[RPBE] Hf2AlC MAX phase (P63/mmc), (0001) surface: adsorption energy of whole CO in RPBE = -2.46 eV
[RPBE] Zr₆Pb₂O (zirconium lead oxide) (P4/mnc, tetragonal), (101) surface: adsorption energy of whole CO in RPBE = -1.85 eV
[RPBE] Li-Cu-Ga compound Li₂CuGa₂ (R3̄m, rhombohedral), (011̄5) surface: adsorption energy of whole CO in RPBE = -0.32 eV